{"formula": "BiMnF5", "sg": "No. 15", "xc": "r²SCAN+U", "remark": "elastically unstable", "stiffness matrix element C11 [GPa]": 102, "stiffness matrix element C12 [GPa]": 4.2, "stiffness matrix element C13 [GPa]": 68.2, "stiffness matrix element C22 [GPa]": 86.8, "stiffness matrix element C23 [GPa]": 37.4, "stiffness matrix element C33 [GPa]": 161}
{"formula": "Fe3Pd3Pt2", "sg": "No. 65", "xc": "r2SCAN meta-GGA", "Pt local moment [μB]": 0.45}